DFT results

Formula & System & Theory & Remark & Result \\
\hline
shorted FeCAP made of (001)-oriented Pca21 ZrO2 and Mo(110) electrodes & 8 cation planes thick, bcc Mo strained to fit the film, abrupt single-domain model, polarization counted from cubic fluorite, with 1 O added for each outermost cation at its top interface, polarized away from the top interface, at the interface that the polarization points toward & r²SCAN+rVV10 & not checked against measurements; the film reconstructed here & 2D density of O(film)···Mo(electrode) close contacts 12.5 per nm²; minimum distance between O in the film and Mo in the electrode 2.09 Å; ⟨d⟩ of O(film)–Mo(electrode) contacts 2.18 Å; 2D density of Zr(film)···Mo(electrode) close contacts 27.5 per nm²; minimum distance between Zr in the film and Mo in the electrode 2.80 Å; ⟨d⟩ of Zr(film)–Mo(electrode) contacts 3.22 Å \\
shorted FeCAP made of (001)-oriented Pca21 Hf0.5Zr0.5O2 and Mo(110) electrodes & 8 cation planes thick, ordered alloy, bcc Mo strained to fit the film, abrupt single-domain model, polarization counted from cubic fluorite, with Ru in place of the metal of the electrode's first plane at its top interface, polarized away from the top interface, at the interface that the polarization points toward & r²SCAN+rVV10 & not checked against measurements; the film reconstructed here & 2D density of O(film)···Mo(electrode) close contacts 11.4 per nm²; minimum distance between O in the film and Mo in the electrode 2.10 Å; ⟨d⟩ of O(film)–Mo(electrode) contacts 2.17 Å; 2D density of Hf(film)···Mo(electrode) close contacts 13.9 per nm²; minimum distance between Hf in the film and Mo in the electrode 2.79 Å; ⟨d⟩ of Hf(film)–Mo(electrode) contacts 3.29 Å \\